Simulation summary

Q: What does PBE+D3(BJ) give for Ta2Se5 [C2/m]?
A: The mass per unit volume is 8.354 g/cm^3, the mean nearest-neighbour (NN) spacing is 2.532 Å, the b is 3.482 Å, the lattice constant c is 5.932 Å, the angle β between the conventional lattice vectors a and c is 109.6 ° and the average nearest-neighbor distance around Se (CN = 2) is 2.560 Å.